DFT results

Within r²SCAN+U, a neutral O vacancy in tetragonal LaVO4 (space group I41/amd) is found to have a vacancy-induced Δμ_tot of 2 Bohr magnetons.

Within r2SCAN, the neutral point defect Vac_{Cu} in trigonal Au₇Cu₂ (space group P3̄1m) is found to have a vacancy-induced Δμ_tot of 0.00 Bohr magnetons.

The neutral point defect Vac_{Al} in hexagonal NbAlN₂ (space group P6₃/mmc) was studied in r2SCAN, where its vacancy-induced Δμ_tot equals 0.00 Bohr magnetons.

The neutral point defect Vac_{O} in tetragonal NaCa₂Mn₂As₃O₁₂ (space group I4₁/acd) was studied in r²SCAN+U, where its vacancy-induced Δμ_tot equals 0.00 Bohr magnetons.

Within r²SCAN+U, the neutral point defect Vac_{Ni} in tetragonal NiAs₂O₄ (space group P4₂/mbc) is found to have a vacancy-induced Δμ_tot of 2.33 Bohr magnetons.

Within r2SCAN, the neutral point defect Vac_{N} in cubic tungsten mononitride (WN) (space group Pm3̄m) is found to have a vacancy-induced Δμ_tot of 0.00 Bohr magnetons.

Within r2SCAN, a neutral Cu vacancy in delafossite LaCuO2 (space group R-3m) is found to have a vacancy-induced Δμ_tot of 0.96 Bohr magnetons.

A neutral Y vacancy in Y2AgSi3 (space group P6/mmm) was studied in r2SCAN, where its vacancy-induced Δμ_tot equals 0.00 Bohr magnetons.

Within r2SCAN, the neutral point defect Vac_{O} in monoclinic HfPbO₄ (space group P2/c) is found to have a vacancy-induced Δμ_tot of 0.00 Bohr magnetons.

The neutral point defect Vac_{O} in monoclinic Hf₃SnO₁₈As₄ (space group C2/m) was studied in r2SCAN, where its vacancy-induced Δμ_tot equals 0.00 Bohr magnetons.

The neutral point defect Vac_{O} in orthorhombic Pa₂BiK₃O₉ (space group Cmmm) was studied in r2SCAN, where its vacancy-induced Δμ_tot equals 0.00 Bohr magnetons.

Within r2SCAN, the neutral point defect Vac_{Ni} in orthorhombic Pt₂NiHf₃ (space group Cmcm) is found to have a vacancy-induced Δμ_tot of 0.00 Bohr magnetons.

The neutral point defect Vac_{O} in cubic SnBe₄SrO₇ (space group F4̄3m) was studied in r²SCAN+rVV10, where its vacancy-induced Δμ_tot equals 0.00 Bohr magnetons.

The neutral point defect Vac_{N} in orthorhombic AlIn₄N₅ (space group C222₁) was studied in r2SCAN, where its vacancy-induced Δμ_tot equals 0.00 Bohr magnetons.

Within r²SCAN+rVV10, the neutral point defect Vac_{Te} in orthorhombic InLi₅Te₃ (space group Cmcm) is found to have a vacancy-induced Δμ_tot of 0.00 Bohr magnetons.

The neutral point defect Vac_{Se} in rhombohedral Zn₂Ca₆As₂Se₅ (space group R3̄m) was studied in r²SCAN+rVV10, where its vacancy-induced Δμ_tot equals 0.00 Bohr magnetons.